compound	theory	remark	result
ScSi(111) (Cmcm) grown on ZnSe2(110) (Pa-3)	r²SCAN+rVV10	-	shortest distance across 2.30 Å; interface dipole -0.32 eV
AgGaSe2(110) (I-42d)/AgInS2(110) (I-42d) interface, fit 3	HSE06	this method missed its lab check	valence offset (film less substrate) 0.44 eV; conduction offset (film less substrate) 0.38 eV
GdSi/Si(100) Schottky contact, with Al segregated at the interface	r2SCAN	-	interface energy 0.76 J/m²
RuSb2(010) (Pnnm) grown on ScNiSb(110) (F-43m)	r²SCAN+rVV10	-	work of separation 1.80 J/m²; shortest distance across 2.48 Å; interface dipole 0.71 eV
Ti3SiC2(10-12) (P6_3/mmc) grown on PbSe(100) (Fm-3m)	r²SCAN+rVV10	this method failed a lab check: work of separation	work of separation 1.13 J/m²
Si(110) (Fd-3m)/Zn2V2O7(021) (C2/m) interface	r²SCAN+rVV10 with HSE06 band edges	-	valence offset (film less substrate) 2.45 eV; conduction offset (film less substrate) 0.11 eV
CaNb2O6(010) (Pbcn)/ZnPtF6(01-12) (R-3) interface	r²SCAN+rVV10 with HSE06 band edges	-	valence offset (film less substrate) 0.20 eV; conduction offset (film less substrate) 1.22 eV
Ru(0001) on PbF2(110) (fluorite structure)	r²SCAN+rVV10	this method failed a lab check: a work of adhesion's change between two substrates	work of separation 0.84 J/m²; work of adhesion (at most twice the metal's surface energy) 0.84 J/m²; contact angle 138 degrees
P3121 GeO2(10-11) on P42/mnm TiO2(100)	r²SCAN+rVV10 with HSE06 band edges	-	valence offset (film less substrate) -1.35 eV; conduction offset (film less substrate) 0.71 eV
largely disordered Ca on amorphous HfSiO4 with 2 O/nm² between them	r2SCAN	a learned potential made the glass; this method failed its lab check	effective work function 3.830 eV
HfRh/diamond(100) Schottky contact	r2SCAN	-	interface energy 3.11 J/m²
Cu2CdGeTe4(001) (I-42m)/SrZrO3(100) (Pm-3m) interface	r²SCAN+rVV10 with HSE06 band edges	-	valence offset (film less substrate) 1.80 eV; conduction offset (film less substrate) -2.53 eV